HSE06, corrected for spin-orbit coupling predicts that KY(TeO3)2 [Pnma] has a computed band gap of 4.42 eV.
optB88-vdW predicts that iridarsenite (IrAs2) has a formation energy of -0.45 eV/atom.